| crystal | symmetry | case | method | remark | energy of substitution [eV] |
|---|---|---|---|---|---|
| hcp Ru | P63/mmc | Zr substituting for Ru, 1 in 36 | DFT (r2SCAN) | - | -0.24 |
| MgZn7S5Se3 | Cm | Br substituting for S (site 3 of 5), 1 in 10 | r2SCAN-L | doubtful: it includes the strain energy of another functional's geometry | 2.00 |
| scheelite-type SrMoO₄ | I4₁/a | cerium-for-molybdenum substitution, on 1 of 4 sublattice sites | DFT (PBEsol) | - | 2.25 |
| Ca2HgSn | Fm-3m | Cd substituting for Hg, 1 in 8 | rVV10 | doubtful: it includes the strain energy of another functional's geometry | 0.38 |
| Cu₂MnGaSe₄ | I-42m | germanium-for-gallium substitution, on 1 of 4 sublattice sites | DFT (PBEsol) | - | 0.78 |
| Hf₂MnFeIr₂Al₂ | P-4m2 | zinc-for-manganese substitution, on 1 of 4 sublattice sites | SevenNet-0 (machine-learned potential) | - | 0.18 |
| antifluorite Li₂O | - | manganese-for-lithium substitution, on 1 of 32 sublattice sites | DFT (r2SCAN) | - | 4.51 |
| HgGa₄Sb₄Se | R3m | zinc-for-gallium substitution (site 4 of 4), on 1 of 16 sublattice sites | DFT-LDA | doubtful: it includes the strain energy of another functional's geometry | 0.41 |
| AgInSe₂ | R-3m | strontium-for-indium substitution, on 1 of 7 sublattice sites | optB88-vdW | doubtful: it includes the strain energy of another functional's geometry | -3.20 |
| Pd₂Bi | P-62m | nickel-for-palladium substitution (13-fold site), on 1 of 18 sublattice sites | r2SCAN+rVV10 | doubtful: it includes the strain energy of another functional's geometry | 1.11 |
| ordered ScAs₀.₅Sb₀.₅ | P4/mmm | bismuth-for-arsenic substitution, on 1 of 8 sublattice sites | optB86b-vdW | doubtful: it includes the strain energy of another functional's geometry | 1.10 |
| α-SnO | P4/nmm | germanium-for-tin substitution, on 1 of 16 sublattice sites | rVV10 | - | 0.50 |
| Fe₁₁Si₅ | Pm-3m | manganese-for-iron substitution (next to 3 Fe and 5 Si), on 1 of 22 sublattice sites | DFT (r2SCAN) | doubtful: it includes the strain energy of another functional's geometry | 0.16 |
| W5Si3 | C2/c | In substituting for W (6-fold site), 1 in 20 | r2SCAN+SOC | doubtful: it includes the strain energy of another functional's geometry | 3.10 |
| Mg₂Sc₆C | Fm-3m | boron-for-carbon substitution, on 1 of 4 sublattice sites | TM | doubtful: it includes the strain energy of another functional's geometry | 1.16 |
| Lu₂C₃N₆ | R32 | germanium-for-nitrogen substitution, on 1 of 18 sublattice sites | DFT (PBEsol) | - | 4.33 |